{"compound": "reconstructed F-terminated a-SiO₂ surface", "system": "one impact of a neutral 50 eV Ar atom, incident 30° off normal, on a line 1.24 Å from O 2.6 Å below the top and 1.90 Å from Si 4.0 Å below the top, slab at 0 K", "method": "r2SCAN molecular dynamics", "remark": "one trajectory, not a mean; a learned potential made the glass", "greatest recoil energy of any of the slab's F atoms [eV]": 0.52}